| Compound | Space group | System | experiment | Theory | Remark | Result |
|---|---|---|---|---|---|---|
| aqueous cleavage of the As-O bond of As(OH)2-OAs(OH)2 (a cluster model of the native oxide of a III-V compound of As) by HF | - | 3 further explicit waters, etchant at 1 mol/L, a second alternative to the lowest path found, associative path | - | r²SCAN-D4/SMD//B3LYP-D4 | this method missed its lab check | activation free energy at 25 °C (largest rise from the reactants or any earlier minimum) 61.3 kJ mol⁻¹ |
| amorphous oxide with a metal composition of In:Ga:Zn = 3:1:2 | - | Zn atom (bonded to 4 O; 3.23 Å from the defect) at interstitial H (charge -1; as H on metal; nearest metals Zn at 1.7 Å, In at 2.0 Å, Ga at 2.9 Å, Zn at 2.9 Å and Zn at 3.2 Å) | - | LAK on r²SCAN geometries | such values missed their lab check; a learned potential made the glass; usually not the lowest form at this charge | zinc-67 quadrupolar coupling C_Q 17.7 MHz |
| TiN(111), with a full layer of O in the places of the next N, and H on one O in three | - | reaction O-H* + TiCl4 → O-TiCl3* + HCl, 0.93 nm² cell, gas at 10 Pa | - | transition-state theory on rev-vdW-DF2//r²SCAN+rVV10 | not checked against measurements; a structure isn't fully relaxed | activation energy from the local Arrhenius slope for gaseous product desorption at 250 °C 0.10 eV; 250 °C desorption rate constant of the gaseous product, as log10(k/s⁻¹) 12.9 |
| cubic hafnium mononitride | Fm3̄m | W replacing Hf, rich limits set by the pure elements or spontaneous vacancies, ignoring other compounds | - | PBEsol on r²SCAN geometries | not checked against measurements | W impurity formation energy in the Hf-rich limit, referenced to bulk W 3.23 eV; W impurity formation energy in the N-rich limit, referenced to bulk W 1.34 eV |
| a-Ta₂O₅ (4.7 OH/nm²) | - | HfCl4 adsorbed on a full inhibitor layer of trimethoxy(propyl)silane (bound by Si(nPr)(OMe)3 + H* → SiC5H13O2* + CH4O; 1.6 per nm²), 1.27 nm² cell | - | r²SCAN+rVV10 | not checked against measurements; one patch of a glass that a learned potential made; the slab has a lower form | molecular ΔE_ads (negative for binding) -1.43 eV |
| amorphous WO3 with 4.1 OH per nm² (a model of tungsten's native oxide) | - | reaction [C2H3O2]* + HfCl4 → Cl* + [C2H3O2]HfCl3 at a full inhibitor layer of acetic acid (bound by AcOH + OH* → C2H3O2* + H2O; 3.4 per nm²), 1.46 nm² cell, gas at 10 Pa | - | transition-state theory on r²SCAN+rVV10 | not checked against measurements; an unconfirmed saddle; one patch of a glass that a learned potential made; with estimated vibrations | log₁₀ of the Arrhenius prefactor for the surface reaction starting from the adsorbed state, in s⁻¹, at 250 °C 13.1; log10 k_fwd (k_fwd in s⁻¹, adsorbed reactant) at 250 °C -6.9 |
| cubic molybdenum | Im3̄m | (320) face, unreconstructed, vicinal to (110) | Mo (Im-3m): work function = 4.55 eV (zero-temperature intercept of linear fit in T) | DFT-PBEsol | not checked against measurements | electron work function 4.4 eV |
| (O₂)_i in low-density a-InGaZnO₄ (ρ = 4.75 g cm⁻³) | - | at a site beside a void where it rests at charge 0 as a triplet O2 molecule, with O bonded to no metal, and O bonded to no metal | - | HSE06 (relaxed in HSE06) | a learned potential made the glass; not checked against measurements, and a related check on crystals missed; one site in one model; includes a lasting rearrangement of the glass | transition level ε(2-/-) measured down from the CBM 0.07 eV |
| the gas-phase reaction Bi(NEtMe)3 → Bi(NEtMe)2 + NEtMe | - | - | - | a collision-limit estimate on PBE0-D3(BJ) | not checked against measurements | maximum possible log10 k∞ at 200 °C, k∞ in s⁻¹ 0.9; maximum possible log10 k∞ at 300 °C, k∞ in s⁻¹ 4.3; maximum possible log10 k∞ at 400 °C, k∞ in s⁻¹ 6.7 |
| Σ7 (321)[-111] symmetric tilt grain boundary in fcc Ir | - | - | - | LAK + Landauer transport | the same calculation in r2SCAN missed its lab check | ASR (area-specific resistance) 0.819 fΩ m²; electron reflection coefficient R (mean) 61.8 %; Landauer–Büttiker conductance per unit area 0.7541 ×10¹⁵ S/m² |
| CNH₂* → NH₂* + C* on the Si-terminated (011) surface of MnP-type RhSi (b < a < c) | - | - | - | rev-vdW-DF2 | - | stretched C-N bond length in the TS geometry (bond breaking) 2.13 Å; abs(ν_imag) at the TS, rigid slab 232 1/cm; net Bader charge of the adsorbate at the transition state -1.68 e; ZPVE correction to the forward barrier height -0.10 eV |
| α-gallium(III) nitride | - | Fe replacing Ga next to a N vacancy defect, charge +2, spin 2, about Cs symmetry, nucleus: Fe with 3 N at 1.93 Å, part of the defect and with the most spin | - | r²SCAN on HSE06 geometries | transition-metal guests' couplings missed their lab check; the orbital term is left out, and may be large | isotropic ⁵⁷Fe hyperfine coupling constant A_iso -9.06 MHz; b(⁵⁷Fe) in A∥ = a + 2b -2.83 MHz |
| gaseous CoBr2 | - | name: cobalt dibromide | - | B2GP-PLYP-D3(BJ)//ωB97X-D3(BJ) | not checked against measurements; a ground state's spin is unsure | adiabatic ionisation energy 10.04 eV |
| beta-Si₃N₄ (0001) surface, 6.0 NH₂/nm² + 6.0 NH/nm² | - | reaction N-H* + Ta(NMe2)5 → N-Ta(NMe2)4* + HNMe2 (first ligand exchange), 1.50 nm² cell | - | transition-state theory on r²SCAN+rVV10 | this method missed its lab check on barriers | base-10 logarithm of the rate constant (s⁻¹) at 100 °C, with the adsorbed state as the initial state -7.1; base-10 logarithm of the rate constant (s⁻¹) at 200 °C, with the adsorbed state as the initial state -2.9; base-10 logarithm of the rate constant (s⁻¹) at 300 °C, with the adsorbed state as the initial state -0.2; base-10 logarithm of the rate constant (s⁻¹) at 400 °C, with the adsorbed state as the initial state 1.6 |
| cubic cobalt monosilicide | P2₁3 | freestanding [100]-oriented nanowire, 0.43 nm in diameter,, 6 atoms per repeat, as Co3Si3 | - | PBEsol on rescaled r²SCAN geometries | partly reconstructed from the ideal cut; functionals differ widely on its moments | DOS at E_F 0.911 states/(eV atom) |
| hydroxylated bixbyite Y2O3(111), with 3.1 bridging OH per nm² | - | reaction OH* + EtSH → SEt* + H2O (surface group's replacement), 1.94 nm² cell | - | RPBE//r²SCAN+rVV10 | not checked against measurements; the product isn't quite the equation's | E_rxn (separated products vs. separated reactants) 0.07 eV; energy of the adsorbed products relative to the separated reactants, before desorption 0.05 eV; ΔE_des of the gaseous product 0.02 eV |
| a-HfO₂ with F coverage of 6.7 nm⁻² | - | C atom (bonded to H, N and C; one of 2 alike) of intact adsorbed pyridine, coverage 0.84 per nm² | - | HSE06 ΔSCF on r²SCAN+rVV10 geometries | not checked against measurements; one small patch, and a learned potential made the glass; the surface is metastable, as it has a lower form | core-level C 1s binding-energy shift (relative to C bonded to H, N and C in gaseous pyridine) 0.31 eV |
| the Ti vacancy on Si-terminated C49 TiSi2(021) | - | ideal cut | - | DFT-r2SCAN | not checked against measurements; its lowest form is Si vacancy plus Ti vacancy plus Si adatom; a lower path may exist; another, rearranged cut of this plane is lower; this ideal face wouldn't be stable in equilibrium; an unusually large prefactor, for which the harmonic approximation is untested | Vineyard pre-exponential factor of the jump rate along [100] 2400 THz |
| gaseous SiCpCl2 | - | name: dichloro(cyclopentadienyl)silicon | - | ωB97M-V//ωB97X-D3(BJ) | - | Si 3p character of the orbital vacated on vertical ionization 41 %; Cl 3p character of the orbital vacated on vertical ionization 23 %; Si 3s character of the orbital vacated on vertical ionization 19 %; C 2p character of the orbital vacated on vertical ionization 9 %; hole-orbital weight outside the occupied free-atom shells (vertical ionization) 5 %; √⟨r²⟩ of the orbital emptied upon vertical ionization 1.8 Å |
| reaction Al(C2H5)2(EtCp)* → Al(C2H5)(EtCp)* + C2H5* on Al/Ir-terminated IrAl(110) | - | - | - | RPBE//rev-vdW-DF2 | - | activation energy (E_a) relative to the adsorbed reactant state 0.47 eV; transition-state energy referenced to the vapor-phase reactant -0.49 eV |
| O-vacancy defect in an a-In-Ga-O film composition of In:Ga = 2:1 (atomic) | - | mean over 6 sites with 3 In + 1 Ga around the O site, Fermi level at the conduction band minimum, against ½O2 | - | DFT-HSE06 | a learned potential made the glass; not checked against measurements | energy of formation for charge state +2 2.35 eV |
| charge-compensated Al-doped tetragonal HfO₂ (P42/nmc) with Al on 6.25% of cation sites and vacancies on 1.56% of O sites | - | clamped to the polar phase's (111) plane at +3% biaxial strain, in its own lowest orientation, one quasi-random Hf30Al2O63 cell | - | r²SCAN+rVV10 | this method missed its lab check; the tetragonal cell is distorted, and is tetragonal only on average | total energy referenced to the monoclinic film 39.2 meV per formula unit |
| orthorhombic BaPdAs₂ | Cmcm | r2SCAN structure, axes c < a < b | - | DFT-PBEsol | - | ⟨v_F⟩ 6.70 ×10⁵ m/s |
| an isolated pair of neutral Mo and Cs atoms | - | lowest electronic state found, head-on collision, by centre-of-mass energy | - | scalar-relativistic CCSD(T) | not checked against measurements; less sure, as one determinant describes the pair poorly | r_min(E = 1 eV) 2.414 Å; r_min(E = 3 eV) 2.155 Å; r_min(E = 10 eV) 1.841 Å |
| cristobalite-like germanium diselenide | I4̄2d | Fe replacing Ge | - | r²SCAN+rVV10 with HSE06 band edges | such peaks were too low in GaN; this method missed its lab check on levels | emission peak energy for radiative electron capture in charge state 0 1.47 eV |
| cubic diamond (carbon) | - | Ti substitutional, in its lowest form at each charge | - | DFT-HSE06 | a doubtful electronic state | E_f(strained) − E_f(unstrained) for q = +1 at E_F = E_VBM, hydrostatic ΔV/V_0 = -1.5% 494 meV; E_f(strained) − E_f(unstrained) for q = +1 at E_F = E_VBM, hydrostatic ΔV/V_0 = +1.5% -484 meV; E_form(ε = +1%) − E_form(ε = 0), uniaxial σ ∥ [110], q = +1, E_F = E_V, lowest-energy orientation -360 meV |
| a (001) superlattice of rutile TiO2 and ZrO2 | - | 1 and 1 cation planes in turn, stress-free, space group Cmc21, the ideal rutile cell's axes a ≤ b | - | DFT-PBEsol | not checked against measurements | unit cell parameter a 4.722 Å; b-axis length 4.722 Å; lattice parameter c 3.147 Å; V/f.u. 35.06 Å3; maximum absolute deviation of the lattice angles α, β, γ from 90° 1.7 degrees |
| amorphous oxide with a metal composition of In:Ga:Zn = 4:1:1 | - | O atom (bonded to 3 In and 1 Zn; 2.81 Å from the defect) at interstitial H (charge +1; as a hydroxyl; nearest metals Zn at 2.3 Å, In at 2.6 Å, Ga at 2.7 Å, In at 2.7 Å and In at 2.9 Å) | - | LAK on r²SCAN geometries | such values missed their lab check; a learned potential made the glass; includes a lasting rearrangement of the glass | ¹⁷O QCC (C_Q) 2.74 MHz |
| WCl₂(ads) → WCl(ads) + Cl(ads) on Si-terminated tetragonal WSi₂(112) | - | - | - | rev-vdW-DF2 | this method missed its lab check | activation energy (E_a) relative to the adsorbed reactant state 0.02 eV |
| Cu_Si at the (112)[11̄0] symmetric tilt grain boundary in C11b MoSi₂ | - | substituting on the most compressed Si site, one solute atom per 0.82 nm² | - | DFT-r2SCAN | not checked against measurements | energy change on moving the solute from a substitutional site in bulk MoSi₂ to the segregation site -0.30 eV |
| the Σ9 (110) twist grain boundary in fcc Al | - | - | - | r²SCAN + Landauer transport | this method missed its lab check | ASR (area-specific resistance) 0.481 fΩ m²; electron reflection coefficient R (mean) 39.7 %; Landauer–Büttiker conductance per unit area 0.8247 ×10¹⁵ S/m² |
| isolated system of one neutral manganese atom and one neutral iodine atom | - | lowest electronic state found, the interaction energy over the bare nuclei's repulsion | - | scalar-relativistic r²SCAN | not checked against measurements | V(r)/[Z₁Z₂e²/(4πε₀r)] at a separation of 1.3 Å 0.00323; V(r)/[Z₁Z₂e²/(4πε₀r)] at a separation of 1.4 Å 0.00227; V(r)/[Z₁Z₂e²/(4πε₀r)] at a separation of 1.5 Å 0.00155; V(r)/[Z₁Z₂e²/(4πε₀r)] at a separation of 1.6 Å 0.00102; V(r)/[Z₁Z₂e²/(4πε₀r)] at a separation of 1.8 Å 0.000344; V(r)/[Z₁Z₂e²/(4πε₀r)] at a separation of 2 Å -1.46e-05 |